Rb2O (R-3m), (11-20) surface, 10.7 Å film
functional: BLYP
ionization potential (IP): 2.05 eV

GaAlP2 (P3m1), (11-20) surface, 7.7 Å film
functional: PBE
ionization potential (IP): 5.73 eV

MgTe, (110)-oriented slab, about 12 Å thick, with S for the outermost Te
functional: HSE06@PBE
ionization potential (IP): 4.74 eV

GaAlIn3N2As3 (010) surface (Cm), 3.9 Å film
functional: LDA
ionization potential (IP): 5.55 eV

ordered InP0.5Sb0.5 (11-20) surface (R3m), 8.9 Å film
functional: PBE
ionization potential (IP): 4.85 eV

CsI3 (010) surface (Pnma), 10.2 Å film
functional: LDA
ionization potential (IP): 5.76 eV

GeSb2STe3 (R3m), sheet, 2 layers
functional: LDA
remark: doubtful
ionization potential (IP): 5.37 eV

Cd2As2O7, (110)-oriented slab, about 11 Å thick, with Se for the outermost O
functional: PBEsol+D3(BJ)
ionization potential (IP): 6.22 eV